{"formula": "five-coordinate site of GaF3(01-12)", "case": "reaction Ga* + 3 F* + 3 SiCl4(g) → Ga vacancy + GaCl3(g) + 3 SiFCl3(g) at a top Ga atom (originally bonded to 5 F), simulation cell with a 2.01 nm² cross-section parallel to the surface", "xc": "r²SCAN+rVV10", "remark": "this method missed its lab check on which materials etch", "overall reaction energy per atom removed [eV]": 1.98}